C [Fd-3m], Li on C's site, charge -1, spin 1, about Cs symmetry, nucleus: C with 3 C at 1.47 to 1.50 Å and 1 Li at 1.71 Å, 2.84 Å from the atom with the most spin
functional: r²SCAN on HSE06 geometries
remark: in a test radical the isotropic part was over 25% off the all-electron value
isotropic ¹³C hyperfine coupling constant: 30.9 MHz
anisotropic ¹³C HFC A$_{aniso}$ (A∥ = A$_{iso}$ + 2A_aniso): 14.9 MHz